r2SCAN+SOC run on Ca-Pd-Au compound CaPd₂Au₄ (space group #139), substitutional Zn on the Pd site (Zn_Pd), substitution level 1/8 finished: density of states N(E) averaged over approximately E_F ± 0.4 eV = 0.301 states/eV per atom
DFT-PBEsol run on Nb-Pd-Sn compound NbPd₆Sn (space group #123), neutral vacancy on the Pd sublattice (V_Pd) (next to 2 Nb, 8 Pd and 2 Sn), 32 atoms/cell finished: density of states N(E) averaged over approximately E_F ± 0.4 eV = 0.552 states/eV per atom
rev-vdW-DF2 run on vanadium tantalum niobium carbide (VTa₄NbC₆) (space group #164), neutral vanadium antisite on the Ta site (site 1 of 2), 48 atoms/cell finished: density of states N(E) averaged over approximately E_F ± 0.4 eV = 0.363 states/eV per atom
r2SCAN+rVV10 run on Pd-Ni compound Pd₅Ni (space group #155), substitutional Cd on the Pd site (Cd_Pd) (next to 3 Ni and 9 Pd), substitution level 1/20 finished: density of states N(E) averaged over approximately E_F ± 0.4 eV = 1.134 states/eV per atom, spin polarisation of the electronic states near the Fermi level = -37.97 %, total spin magnetic moment of the cell = 8.994 μB, maximum site-projected spin moment = 1.236 μB
DFT-r2SCAN run on MnPdNi6 (space group P-6m2) finished: density of states N(E) averaged over approximately E_F ± 0.4 eV = 0.973 states/eV per atom, spin polarisation of the electronic states near the Fermi level = -68.43 %, maximum site-projected spin moment = 3.747 μB
DFT-r2SCAN run on MgAg2TeSe4 (space group Imma) finished: density of states N(E) averaged over approximately E_F ± 0.4 eV = 0.273 states/eV per atom
DFT-r2SCAN run on barium cobaltite (BaCoO₃) (space group #166), substitutional Mn on the Co site (Mn_Co) (site 1 of 2), substitution level 1/6 finished: density of states N(E) averaged over approximately E_F ± 0.4 eV = 0.232 states/eV per atom, spin polarisation of the electronic states near the Fermi level = -83.24 %, total spin magnetic moment of the cell = 8 μB, maximum site-projected spin moment = 2.542 μB
SOGGA run on ordered LuSe₀.₅S₀.₅ (space group #123) finished: density of states N(E) averaged over approximately E_F ± 0.4 eV = 0.397 states/eV per atom, ΔH_mix relative to LuS (Fm-3m) and LuSe (Fm-3m) = 29.50 meV/atom
DFT (LDA) run on Cu2Al5 (space group R-3m), Sn substituting for Al (next to 12 Al), 1 in 35 finished: density of states N(E) averaged over approximately E_F ± 0.4 eV = 0.355 states/eV per atom
DFT-PBEsol run on infinite-layer CaCuO₂, substitutional P on the O site (P_O), substitution level 1/16 finished: density of states N(E) averaged over approximately E_F ± 0.4 eV = 0.289 states/eV per atom
v2-sregTM run on Hf3Fe2Cu (space group P4/mmm) finished: density of states N(E) averaged over approximately E_F ± 0.4 eV = 0.591 states/eV per atom
DFT-r2SCAN run on La-Pt-Zn compound LaPt₂Zn₄ (space group #136), neutral vacancy on the Zn sublattice (V_Zn), 28 atoms/cell finished: density of states N(E) averaged over approximately E_F ± 0.4 eV = 0.392 states/eV per atom
DFT-PBEsol run on ordered Sr₀.₂₅Ca₀.₇₅Au (space group #123), neutral H in an interstitial position (Hᵢ), 32 atoms/cell finished: density of states N(E) averaged over approximately E_F ± 0.4 eV = 0.567 states/eV per atom
DFT-r2SCAN run on magnesium copper oxide (MgCu₂O₄) (space group #74), neutral Mg antisite on the Cu site (Mg_Cu) (6-fold site), 28 atoms/cell (remark: doubtful) finished: density of states N(E) averaged over approximately E_F ± 0.4 eV = 0.452 states/eV per atom, spin polarisation of the electronic states near the Fermi level = -56.21 %, total spin magnetic moment of the cell = 5.083 μB, maximum site-projected spin moment = 0.760 μB
DFT-PBEsol run on Sc-Zr-Ir-Ag compound ScZrIrAg (space group #216) finished: density of states N(E) averaged over approximately E_F ± 0.4 eV = 0.753 states/eV per atom
DFT-HSE06 run on Ba-Ca compound Ba₄Ca₅ (space group #139), substitutional Sr on the Ba site (Sr_Ba), substitution level 1/12 finished: density of states N(E) averaged over approximately E_F ± 0.4 eV = 1.188 states/eV per atom
r2SCAN+rVV10 run on Ti-Rh-Cu compound Ti₂Rh₉Cu (space group #123) finished: density of states N(E) averaged over approximately E_F ± 0.4 eV = 0.874 states/eV per atom
DFT-r2SCAN run on Ni₆AuAg₃InSn (space group #156) finished: density of states N(E) averaged over approximately E_F ± 0.4 eV = 0.956 states/eV per atom, Hill shear modulus = 42.84 GPa, E_Hill = 115.1 GPa, c11 = 186.7 GPa, c12 = 95.98 GPa, c13 = 82.14 GPa
DFT-r2SCAN run on barium palladium antimonide (BaPdSb₂) (space group #11), neutral B in an interstitial position (Bᵢ), 32 atoms/cell finished: density of states N(E) averaged over approximately E_F ± 0.4 eV = 0.376 states/eV per atom
DFT-r2SCAN run on La4P3F (space group Cmmm), O substituting for P (site 1 of 2), 1 in 12 finished: density of states N(E) averaged over approximately E_F ± 0.4 eV = 0.426 states/eV per atom
DFT-HSE06 run on barium nickel silicide (BaNi₂Si) (space group #194), neutral vacancy on the Ni sublattice (V_Ni), 32 atoms/cell finished: density of states N(E) averaged over approximately E_F ± 0.4 eV = 0.502 states/eV per atom
r2SCAN+D3(BJ) run on Nb-Ir-In compound Nb₂Ir₂In (space group #127), substitutional Sn on the In site (Sn_In), substitution level 1/6 finished: density of states N(E) averaged over approximately E_F ± 0.4 eV = 0.482 states/eV per atom
SOGGA run on Pd-Au-Sn compound PdAu₂Sn₃ (space group #167), substitutional Ag on the Pd site (Ag_Pd), substitution level 1/4 finished: density of states N(E) averaged over approximately E_F ± 0.4 eV = 0.350 states/eV per atom
MS-B86bl run on Sr3CaAl8 (space group Cm) finished: density of states N(E) averaged over approximately E_F ± 0.4 eV = 0.478 states/eV per atom
DFT-PBEsol run on Cu3AlS4 (space group I-42m) finished: density of states N(E) averaged over approximately E_F ± 0.4 eV = 0.596 states/eV per atom
DFT-r2SCAN run on Ca-Y compound Ca₃Y (space group #129), neutral vacancy on the Ca sublattice (V_Ca) (site 1 of 3), 32 atoms/cell finished: density of states N(E) averaged over approximately E_F ± 0.4 eV = 1.219 states/eV per atom
LAK run on tantalum molybdenum carbide (TaMoC₂) (space group #123) finished: density of states N(E) averaged over approximately E_F ± 0.4 eV = 0.485 states/eV per atom
DFT-r2SCAN run on W-Pd compound WPd₂ (space group #71), neutral vacancy on the Pd sublattice (V_Pd), 27 atoms/cell finished: density of states N(E) averaged over approximately E_F ± 0.4 eV = 0.561 states/eV per atom
DFT-HSE06 run on CoAl2 (space group P4/mmm) finished: density of states N(E) averaged over approximately E_F ± 0.4 eV = 0.289 states/eV per atom
DFT-r2SCAN run on cobalt nickel silicide (Co₃NiSi₂) (space group #31), substitutional Pd on the Co site (Pd_Co) (site 2 of 3), substitution level 1/12 finished: density of states N(E) averaged over approximately E_F ± 0.4 eV = 0.478 states/eV per atom, spin polarisation of the electronic states near the Fermi level = -26.40 %, total spin magnetic moment of the cell = 9.165 μB, maximum site-projected spin moment = 1.152 μB
DFT-HSE06 run on Zr3MnIn6 (space group Pm) finished: density of states N(E) averaged over approximately E_F ± 0.4 eV = 0.400 states/eV per atom, spin polarisation of the electronic states near the Fermi level = -9.87 %, maximum site-projected spin moment = 4.438 μB, ΔH_mix relative to Mn₂In₃ (P4/m) and Zr₂In₃ (P4/m) = 5.797 meV/atom
BEEF-vdW run on Ag₂PO₄ (space group #70), substitutional As on the P site (As_P), substitution level 1/6 finished: density of states N(E) averaged over approximately E_F ± 0.4 eV = 0.390 states/eV per atom